First-principles data

aqueous [Fe(NH3)2(OH)(H2O)2]⁺ (trigonal bipyramidal, quintet) was studied in ωB97M-V/SMD//B3LYP-D4 with 12 explicit outer waters, where its total intrinsic atomic orbital charge on the outer waters equals 0.02 e.
[LaF₃(H₂O)₅] in aqueous solution (spin singlet, dodecahedral coordination) was studied in ωB97M-V/SMD//B3LYP-D4 with 12 explicit outer waters, where its total intrinsic atomic orbital charge on the outer waters equals 0.00 e.